DFT results

| crystal | theory | electronic DOS in a window of about ±0.2 eV centered on the Fermi energy [states/eV per atom] | mean carrier speed at the Fermi energy [10⁵ m/s] | intraband plasma frequency ωp (isotropic average) [eV] | direction-averaged ρλ [10⁻¹⁶ Ω m²] |
|---|---|---|---|---|---|
| antifluorite dirhodium phosphide | PBEsol | 0.303 | 8.941 | 6.776 | 9.609 |